Relaxed structures from a DFT study of Ta on Al's site near the interface of amorphous Al2O3 on amorphous InGa3Zn2O8

They can include metastable forms and reference structures, such as a clean host or a free molecule. Learned potentials proposed many of the starting structures, and made any amorphous part.

A periodic cell (Al103Ga60In20O316TaZn40, charge +2), relaxed in HSE06:
540
Lattice="11 11 0 -11 11 0 0 0 25.3497" pbc="T T T"
O -3.137 9.36 0.211
O 7.847 9.365 0.227
Ga -2.627 14.96 0.215
Ga -2.68 3.931 0.266
O 0.267 9.895 0.271
O 0.284 20.927 0.296
In 2.532 3.896 0.411
In 2.512 14.909 0.409
Zn 7.429 11.278 0.596
O -5.412 7.203 0.665
O 5.592 7.198 0.673
Zn -3.463 11.302 0.689
Zn -7.391 11.686 0.693
Zn 3.565 11.697 0.668
Ga -1.42 9.081 0.916
Ga -5.463 16.239 0.928
Ga 5.528 16.253 0.932
Ga -1.424 20.106 0.938
Ga 3.446 7.341 0.967
Ga 3.449 18.349 0.968
O -2.046 5.498 1.094
O 3.682 5.471 1.115
O -2.047 16.512 1.135
O 3.678 16.477 1.112
In -0.01 6.199 1.235
O 1.518 7.724 1.166
O -5.202 14.189 1.186
O 5.803 14.197 1.19
In -0.017 17.204 1.235
O 1.52 18.729 1.175
O -2.008 2.87 1.617
O -2.021 13.878 1.586
Zn -0.063 2.897 1.693
O 3.282 10.133 1.738
O 0.337 11.993 1.729
O -8.011 13.311 1.685
O 2.967 13.317 1.672
Zn -0.072 13.883 1.662
O 0.366 1.018 1.766
O -7.712 10.125 1.754
Zn -9.553 9.687 1.907
Zn 1.441 9.7 1.875
O -2.014 10.54 2.126
O 8.999 10.54 2.149
O -4.716 11.358 2.184
O 6.286 11.356 2.174
O 0.758 4.501 2.344
O -1.115 7.792 2.321
O 0.744 15.489 2.343
O -1.108 18.813 2.339
Ga -4.939 13.104 2.603
Ga 6.058 13.096 2.599
Zn -2.693 6.411 2.73
O -7.047 7.822 2.739
O 3.944 7.833 2.733
O -4.994 5.526 2.755
O -5.001 16.525 2.756
Zn -2.679 17.445 2.757
O -3.739 8.008 3.06
O 7.25 8.022 3.066
Ga -0.707 11.38 3.128
Ga 10.305 11.38 3.142
Zn -2.33 14.721 3.248
Zn -2.31 3.658 3.306
Ga -5.368 7.299 3.308
Ga 5.625 7.299 3.289
Ga 3.867 9.901 3.442
In -3.697 10.012 3.449
In 7.309 10.024 3.446
Ga -7.13 9.892 3.457
Ga -8.158 13.02 3.466
Ga 2.835 13.03 3.455
O 0.381 9.84 3.585
O 0.402 20.852 3.624
O 4.668 13.546 3.844
O 0.971 6.746 3.895
O 7.282 13.424 3.946
O -3.695 13.465 3.914
O -6.328 13.555 3.85
Zn -6.207 15.586 3.882
Zn 4.793 15.581 3.876
O 0.972 17.745 3.883
Ga -0.276 8.084 3.956
Ga -0.267 19.089 3.971
Ga 1.287 4.84 4.076
O 2.878 11.37 4.137
Ga 1.277 15.841 4.073
O -8.104 11.364 4.159
O -0.977 1.838 4.29
O -2.289 5.256 4.277
Zn 2.83 7.15 4.269
O -0.963 12.835 4.276
O -2.29 16.272 4.293
Zn 2.827 18.141 4.262
O -5.554 9.75 4.376
O 5.438 9.784 4.376
O 1.775 2.967 4.58
O 1.773 13.973 4.576
O 3.13 16.22 4.648
O 3.127 5.223 4.655
O -2.357 10.68 4.923
O -8.007 8.908 5.008
O 2.976 8.927 5.005
O 8.638 10.668 4.957
O -5.808 7.21 5.139
O 5.162 7.231 5.12
Zn 1.609 10.334 5.101
Zn -9.358 10.326 5.15
Ga -2.662 12.537 5.178
Ga 8.336 12.513 5.214
Ga -5.492 13.477 5.545
Ga 5.52 13.459 5.537
O -5.061 15.277 5.597
O 5.935 15.267 5.587
O -0.92 8.036 5.65
O -0.909 19.034 5.661
O 0.555 4.717 5.821
Zn -0.269 13.937 5.839
O 0.562 15.732 5.829
Zn -0.266 2.926 5.861
Ga -6.35 8.836 5.94
Ga 4.635 8.859 5.934
O -4.329 12.169 6.068
In -3.172 5.009 6.171
O 6.69 12.188 6.156
In -3.155 16.007 6.197
Zn 4.848 5.863 6.381
Zn 4.836 16.842 6.391
O -2.221 2.891 6.473
In 2.469 3.867 6.506
O -2.221 13.884 6.467
In 2.472 14.859 6.499
Zn -0.215 6.342 6.594
Zn -0.19 17.362 6.64
In -1.849 9.596 6.678
In 9.161 9.57 6.704
O 0.62 10.299 6.707
O -6.921 13.45 6.729
O 4.09 13.442 6.722
O -10.274 10.282 6.795
O -6.41 10.422 6.972
O 4.589 10.438 6.978
O -3.862 9.176 7.235
O 7.158 9.179 7.27
Ga -4.638 10.829 7.313
O -1.804 5.755 7.445
Ga 6.353 10.812 7.376
O 0.983 13.492 7.434
O 0.981 2.51 7.471
O -1.784 16.754 7.472
O -4.661 5.984 7.646
O 1.311 7.065 7.581
O -4.661 17.014 7.635
O 1.345 18.086 7.622
O 3.669 5.084 7.711
O 4.261 8.048 7.741
Zn 1.533 11.633 7.738
O 3.662 16.071 7.715
O -6.739 8.04 7.751
Ga 0.876 8.778 7.81
Zn -9.479 11.662 7.83
Ga 0.945 19.795 7.935
O -2.124 11.287 8.024
O 8.919 11.3 8.044
Ga -6.52 12.924 8.433
Ga 4.477 12.906 8.428
In -2.912 13.243 8.445
In 8.055 13.228 8.417
O -0.87 8.957 8.53
O -0.843 19.933 8.524
Zn 2.957 6.721 8.649
Ga -7.069 9.764 8.64
Ga 3.903 9.773 8.641
O -4.835 12.168 8.645
In -4.799 7.809 8.748
O 6.16 12.151 8.712
Zn 2.964 17.684 8.707
In 6.214 7.81 8.767
O 2.095 9.488 8.933
O -7.786 11.7 8.859
O 3.178 11.723 8.857
Ga -5.538 15.825 8.92
Ga 5.467 15.809 8.939
O -3.848 3.978 9.111
O -8.844 9.436 9.142
O -3.865 14.989 9.051
Zn -2.205 5.166 9.204
Ga 0.383 13.749 9.2
Zn -2.191 16.154 9.243
Ga 0.395 2.74 9.252
O -1.342 3.217 9.514
O -1.328 14.243 9.517
O 5.502 9.672 9.633
O 4.502 14.272 9.649
O 0.335 0.859 9.713
O -5.492 9.674 9.67
Ga -1.36 10.909 9.717
Ga 9.668 10.93 9.727
O 0.284 11.867 9.656
O -6.509 14.285 9.659
O 1.614 3.982 9.864
O -6.136 6.275 9.927
O 4.858 6.293 9.921
O -3.194 7.267 9.939
Ga -1.491 7.93 9.929
O 1.628 14.939 9.852
O -3.167 18.234 9.945
Ga -1.465 18.895 9.913
O -0.857 6.277 10.31
Zn 1.953 11.036 10.329
O -0.796 17.26 10.318
Zn -8.8 11.064 10.457
Zn -4.597 11.288 10.461
O -2.71 12.015 10.504
Zn 6.318 11.226 10.56
O 8.278 11.974 10.574
Ga 3.082 3.34 10.835
O 2.291 6.934 10.751
Ga 3.09 14.288 10.823
O 2.333 17.884 10.799
O -1.249 9.473 11.017
O -1.22 20.48 10.975
In 0.817 5.513 11.149
In 0.804 16.383 11.213
O 2.975 9.803 11.361
O 2.433 12.705 11.526
O -8.623 12.76 11.479
In -1.983 2.685 11.557
O -7.856 9.816 11.6
Zn -3.327 6.332 11.686
Ga 4.284 6.43 11.695
In -1.843 13.597 11.655
Zn -3.29 17.3 11.735
Ga 4.217 17.378 11.693
O -0.124 3.77 11.939
O 3.506 4.675 12.05
Ga 2.181 8.346 12.017
O -5.537 11.978 12.017
O 5.298 12.004 12.04
O -0.028 14.525 12.047
O 3.496 15.621 12.04
Ga 2.204 19.334 12.031
O -2.913 4.485 12.14
O -2.82 15.464 12.119
O -5.082 6.898 12.363
O 5.96 6.954 12.36
Zn 3.664 11.145 12.547
Zn -6.405 10.339 12.649
Ga 1.248 1.282 12.842
O -0.723 12.035 12.822
Ga 1.059 12.473 12.806
Ga -1.194 20.016 12.771
Ga -1.219 9.077 12.858
O -2.6 18.845 12.932
O 0.545 19.197 12.926
O -0.616 1.695 13.045
O -2.632 7.857 12.966
O 0.548 8.238 12.999
O 3.464 7.5 13.061
O 3.454 18.469 13.113
O 0.744 16.56 13.31
O 0.609 5.557 13.352
Ga 6.103 12.824 13.421
Ga -4.807 12.904 13.377
Ga 6.645 8.254 13.512
O 1.955 10.997 13.535
Ga -4.38 8.098 13.581
O -9.51 10.71 13.57
O -2.967 13.109 13.594
O 7.941 13.096 13.567
O 5.879 14.636 13.695
O -4.998 14.691 13.684
Ta 0.036 3.754 13.841
Al -3.373 4.123 13.8
Zn 4.155 4.188 13.76
O -4.825 9.926 13.775
O 6.513 10.048 13.799
Al 0.128 15.004 13.809
Al -3.156 15.107 13.816
Zn 4.01 15.148 13.795
O 1.63 2.682 13.969
O 1.343 13.742 14.047
Al 0.664 7.017 14.326
O 9.654 10.108 14.257
Al 0.684 17.989 14.254
O -1.361 9.992 14.445
Ga 9.325 11.997 14.531
O -1.681 4.056 14.639
Ga -1.58 11.94 14.567
O -1.474 15.016 14.576
O -3.616 5.632 14.787
O -3.507 16.619 14.78
Al -7.338 7.481 14.934
Al 3.747 7.535 14.879
O 4.21 5.72 15.042
O 5.78 7.623 15.114
O 5.482 12.347 15.145
O -5.516 12.373 15.079
O 4.126 16.685 15.081
O -5.288 7.585 15.157
O -7.695 9.3 15.153
O 3.407 9.322 15.152
Al -9.107 10.415 15.212
Al 2.025 10.456 15.187
O -0.745 18.3 15.192
O 2.081 6.827 15.287
O -0.736 7.238 15.34
Al -4.634 10.833 15.328
Al 6.445 10.835 15.34
O 2.006 17.797 15.349
O 3.257 14.412 15.54
O -0.46 2.126 15.645
O 3.348 3.447 15.563
Al -5.105 16.809 15.638
O 0.929 4.304 15.673
Al -5.208 5.775 15.692
Al -1.103 20.029 15.702
Al 1.67 2.557 15.842
Al 2.592 5.173 15.848
Al -2.321 6.486 15.756
Al 1.462 13.489 15.829
Al -2.261 17.507 15.753
O -3.02 11.353 15.855
O 8.065 11.381 15.913
O -0.477 12.886 15.867
O 0.786 15.259 15.889
Al 2.468 16.105 15.896
Al -1.071 8.973 15.958
O 0.667 9.623 16.026
O -8.726 11.929 16.037
O -2.778 8.213 16.102
O 2.294 11.947 16.067
O -2.698 19.275 16.102
O 0.522 20.676 16.129
Al -6.153 13.699 16.193
Al 4.754 13.676 16.197
Al -1.137 14.572 16.369
Al -1.34 3.512 16.472
O -5.307 9.785 16.541
O -5.143 15.142 16.501
O 5.793 15.107 16.511
O 5.76 9.796 16.554
Al -4.436 8.206 16.785
Al 6.64 8.24 16.773
Al -6.974 9.346 16.801
Al 4.097 9.357 16.816
O -2.049 5.151 16.934
O -2.856 13.854 16.936
O -1.958 16.182 16.916
O -6.969 7.62 17.017
O 4.061 7.628 17.012
O 8.056 13.829 17.021
O -4.307 6.348 17.213
O -4.219 17.401 17.159
Al -3.718 4.405 17.424
Al -2.997 12.186 17.446
Al -3.606 15.403 17.364
Al 7.979 12.154 17.535
O 2.596 5.306 17.595
O 2.887 10.19 17.648
O 2.604 16.268 17.633
O 1.607 2.614 17.747
O -8.166 10.178 17.655
O -6.637 12.907 17.655
O 4.357 12.92 17.695
Al 1.15 9.614 17.767
O 1.585 13.558 17.782
Al -8.277 11.994 17.943
Al 2.718 12.02 17.936
Al 1.073 20.607 17.873
O -0.774 9.102 18.086
O -0.64 3.461 18.176
Al 2.89 6.977 18.15
O 1.432 7.951 18.246
O -0.624 14.477 18.207
Al 2.872 17.942 18.167
O -4.405 11.592 18.329
O 1.441 18.933 18.251
Al 1.28 4.356 18.403
O 6.578 11.568 18.383
O -1.579 11.814 18.437
Al 1.24 15.32 18.392
O -0.683 20.136 18.399
O -4.125 8.509 18.501
O 6.925 8.526 18.507
O 9.454 11.839 18.459
Al -0.028 12.807 18.538
Al -0.003 1.832 18.59
O 0.161 5.716 18.559
O 0.924 11.202 18.58
O -10.032 11.274 18.613
O 0.194 16.728 18.658
Al -1.489 5.064 18.97
Al -3.705 6.82 18.979
Al -0.199 7.425 18.968
Al -1.459 16.055 18.99
Al -3.673 17.825 18.955
Al -0.194 18.447 19.036
O -3.428 4.759 19.124
O -1.955 6.854 19.085
O -3.417 15.769 19.081
O -1.938 17.843 19.107
Al -5.792 12.522 19.212
Al 5.189 12.52 19.248
Al -1.457 10.269 19.324
Al 9.539 10.322 19.44
Al -4.569 10.027 19.458
Al 6.423 9.983 19.523
O 4.71 9.334 19.559
O -6.268 9.356 19.593
O -7.541 11.923 19.676
O 3.398 11.93 19.686
O 3.517 6.78 19.761
O 3.529 17.774 19.776
O 1.966 4.271 20.096
O -4.988 6.402 20.122
O 6.016 6.419 20.081
O -4.969 13.891 20.127
O 1.962 15.233 20.095
O -2.94 10.109 20.205
O 0.532 12.901 20.248
O 6.049 13.845 20.185
O 0.565 1.959 20.271
O 8.039 10.216 20.268
Al -9.937 11.2 20.523
Al 1.069 11.153 20.467
Al -4.786 15.682 20.521
Al -6.05 7.826 20.591
Al 4.954 7.83 20.566
O 2.159 9.726 20.596
O -8.878 9.754 20.597
O -5.214 11.445 20.624
O 5.68 11.408 20.639
Al 6.19 15.645 20.567
O -1.122 4.709 20.677
O 0.247 7.456 20.688
Al -7.185 10.436 20.682
Al 3.843 10.46 20.67
O -1.147 15.694 20.712
O 0.24 18.496 20.748
O -0.477 10.314 20.756
Al 3.013 16.486 20.844
Al 3.033 5.512 20.854
O -0.507 21.463 20.87
Al 1.42 3.049 21.285
Al 1.375 14.018 21.258
O 4.451 4.595 21.39
O 6.351 8.702 21.372
O 4.433 15.569 21.4
Al 1.797 8.152 21.531
O -4.672 8.662 21.454
Al -4.347 12.798 21.472
Al 0.133 5.809 21.57
Al 6.664 12.693 21.564
Al 0.126 16.817 21.579
Al 1.771 19.168 21.561
O 3.683 8.194 21.851
O -7.34 8.252 21.854
Al -3.295 9.581 21.862
Al 7.682 9.653 21.914
O 1.892 17.267 21.948
O -3.743 4.886 22.042
O 1.885 6.263 21.951
O -2.673 13.339 21.964
O 8.341 13.383 21.961
O -3.745 15.87 22.023
Al -2.07 4.23 22.113
Al -2.075 15.183 22.146
O 1.063 11.407 22.263
O -9.887 11.47 22.305
O 2.746 13.433 22.267
O -8.209 13.471 22.275
O 0.512 4.004 22.41
O 0.512 14.999 22.404
O -7.01 10.938 22.475
O 3.945 10.908 22.497
Al -0.301 10.173 22.575
O -1.823 9.031 22.691
Al -6.759 14.397 22.672
Al 4.197 14.358 22.667
Al -0.304 21.261 22.651
O -1.157 5.96 22.82
O -3.805 11.1 22.824
O 7.077 11.148 22.782
O -5.289 13.436 22.842
O -1.125 17.053 22.81
O -1.84 20.124 22.759
O 5.688 13.442 22.865
O 0.888 8.825 23.027
Al 2.529 11.81 23.041
Al -8.409 11.848 23.07
O 0.882 19.885 23.058
Al -4.377 5.789 23.43
O -5.938 6.427 23.363
O 5.09 6.407 23.378
Al -4.342 16.779 23.427
Al -1.681 7.459 23.544
Al -6.73 7.942 23.455
Al 4.279 7.913 23.458
Al -5.537 10.827 23.494
Al 5.423 10.821 23.5
Al -2.48 12.359 23.456
Al -1.667 18.515 23.545
Al 8.749 12.744 23.574
O -1.669 3.603 23.933
O -0.989 11.463 23.864
O 10.066 11.586 23.929
O -1.69 14.762 23.929
O -3.364 7.132 23.996
O -3.351 18.142 23.991
Al 0.101 3.987 24.082
O 5.483 9.137 24.062
O -5.523 9.155 24.077
Al 0.074 14.979 24.069
O -6.872 14.494 24.426
O 4.095 14.477 24.427
O 2.961 8.037 24.617
O -8.042 8.057 24.624
O -8.827 11.577 24.719
O 2.13 11.553 24.696
O -4.306 4.622 24.821
Al 1.125 8.399 24.771
Al -5.226 13.579 24.769
Al 5.745 13.583 24.764
O -4.294 15.611 24.822
Al 1.123 19.429 24.791
O 5.184 11.84 24.925
O -5.829 11.856 24.892
O -3.423 12.898 24.857
O 7.567 12.958 24.881
O 0.972 5.179 25.006
O -0.662 7.705 24.974
Al -4.356 8.211 25.031
Al 6.646 8.199 25.031
O 0.958 16.157 25.016
O -0.667 18.745 25
O 0.605 2.634 25.1
O 0.543 13.599 25.064
Al 0.421 11.756 25.218
Al 0.476 0.782 25.265
